Calculated properties

Crystal; Case; Functional; Remark; Segregation energy from a substitutional site in bulk IrAl (negative if bound) [eV]
Ir-substituting Ru at the [001] symmetric tilt Σ5 (310) grain boundary in CsCl-type IrAl; replacing the least crowded iridium atom, one solute atom for every 0.85 nm²; r2SCAN meta-GGA; not checked against measurements; 0.44